reaction of MoOCl3 with N2H4 to form MoO(NH2NH)Cl2 and HCl in the gas phase / transition-state theory with Eckart tunneling on r²SCAN-D4//ωB97X-D3(BJ) (remark: the same calculation in ωB97M-V missed its lab check on rates; overstated, as the saddle lies below the reactants) / log10 of the rate constant in cm³ molecule⁻¹ s⁻¹ (100 °C, high-pressure limit): -10.7 / log10 of the rate constant in cm³ molecule⁻¹ s⁻¹ (200 °C, high-pressure limit): -11.7 / log10 of the rate constant in cm³ molecule⁻¹ s⁻¹ (300 °C, high-pressure limit): -12.3 / log10 of the rate constant in cm³ molecule⁻¹ s⁻¹ (400 °C, high-pressure limit): -12.7
TiAl (space group P4/mmm), CuAu-type (L1₀), relaxed shear in the (110)[1-10] slip system / r²SCAN (remark: run without spin, though a magnetic state lies lower at the highest stress) / strain energy (at 1.4% shear strain): 0.5 meV/atom / strain energy (at 3.5% shear strain): 3.0 meV/atom / strain energy (at 7% shear strain): 11.2 meV/atom / strain energy (at 10.5% shear strain): 24.6 meV/atom / strain energy (at 14% shear strain): 43.4 meV/atom / strain energy (at 17.5% shear strain): 67.0 meV/atom
α-GaN, interstitial N adjacent to In on the Ga site, M_tot = 1 μ_B at q = +2, M_tot = 2 μ_B at q = +1 / DD-r²SCAN (remark: the pair isn't bound at some charges) / transition level above valence band (+2/+1): 0.53 eV / transition level below conduction band (+2/+1): 3.16 eV
the aqueous equilibrium [Sn(C2H7O7P2)(H2O)4]⁺ ⇌ [Sn(C2H6O7P2)(H2O)3] + H2O + H⁺, ligand, in any protonation state: 1-hydroxyethane-1,1-diphosphonate / PBE0-D3(BJ)/SMD//B3LYP-D4 with no outer waters and a literature proton hydration energy (remark: the same calculation in ωB97M-V/SMD missed its lab check; the method's mean absolute error on like measurements is 4.1 log units) / pKa at 25 °C: -2.8